GGA-PBEsol predicts that Ni2ZrLaGe2 (11-20) [P-3m1] (4.2 Å thin film) has a surface energy σ of 1.7 J m⁻². r2SCAN meta-GGA predicts that Ru on the Cu site in delafossite copper indium oxide [R-3m] (site fraction 1/7) has a cell parameter a of 3.291 Å, a c lattice constant of 17.55 Å, a ⟨d⟩ from the doped site to its 2 NNs of 1.993 Å and a relative change in mean atomic volume of 0.350 %. GGA-PBEsol gives GaCrF4 [C2/c] a maximum local spin moment of 2.502 μB. r2SCAN meta-GGA predicts that a neutral Fe vacancy defect in Ni3Pt4Fe2 [C2/m] (36-atom cell, chemical potentials of the pure elements) has a formation enthalpy of 1.9 eV. r2SCAN meta-GGA gives actinium oxychloride (100) [P4/nmm] (8.4 Å thin film) an EA of 1.1 eV. GGA-PBEsol gives a (001) film of Co2Ni (about 10 Å thick ({100} on the underlying cubic axes), with Rh for the outermost Co) a maximum local spin moment of 1.794 μB. r2SCAN meta-GGA predicts that a neutral Ti vacancy defect (site 1 of 3) in VTi4O8 [C2/m] (calculated in a cell of 26 atoms) has a mean outward displacement of first-shell atoms from the defect site of 0.153 Å and a maximum change in position of a host atom of 0.225 Å. MACE-MPA-0 (machine-learned potential) predicts that RhZrAs [Pnma] has a formation energy per atom of -1.1 eV/atom.